According to DFT-HSE06, a (001) film of CoPt (thickness t ≈ 7 Å) (remark: doubtful) has an E_vac − E_F of 5.28 eV.
According to DFT-r2SCAN, Fe2GaAl in Pm-3m has a density of electronic states g(E) within roughly 0.4 eV on either side of the Fermi level of 1.030 states/eV per atom, a spin polarisation near the Fermi level of -71.50 % and a maximum site-projected spin moment of 2.362 μB.
At the DFT-PBEsol level, a (11-20)-oriented V2AlN surface in R-3m, No. 166 (5.7-Å-thick slab) shows an E_vac − E_F of 3.90 eV.
At the HSEsol level, a (10-11)-oriented La2CuAl6Si4 surface in R-3m, No. 166 (7.2-Å-thick slab) shows a density of electronic states g(E) within roughly 0.2 eV on either side of the Fermi level of 0.243 states/eV per atom.